First-principles data

When a surface Zn atom (bonded to 4 O; 1.8 Å below the surface's top heavy atom; one of 2 alike) of amorphous InGaZnO4 with 6.9 OH per nm² is calculated with HSE06 ΔSCF on r2SCAN+rVV10 geometries (remark: its lab check passed, but had no case like this; one small patch, and a learned potential made the glass; the surface is metastable, as it has a lower form; its calibration, in a metal, may not carry over), the Zn 2p3/2 binding energy (referenced to the vacuum level, calibrated to one measured line) is 1026.38 eV. When a surface Zn atom (bonded to 3 O, and to Cl of the adsorbate; 1.3 Å below the adsorbate-free surface's top heavy atom) beside reacted AlMe2Cl (split into C2H6Al (on O) and Cl (on Zn)) on hydroxylated (0001) surface of wurtzite ZnO with 5.6 bridging OH groups per nm² (surface coverage 0.92 nm⁻²) is calculated with PBEsol ΔSCF on r2SCAN+rVV10 geometries (remark: its lab check passed, but had no case like this; the slab has an unscreened polarization field; the slab's own field lowers the top's lines by roughly 0.2 eV against the substrate's; its calibration, in a metal, may not carry over; other products may be lower), the Zn 2p3/2 core-electron binding energy (CEBE) from the adsorbate-free substrate's vacuum level on a scale anchored to one measured line is 1024.46 eV.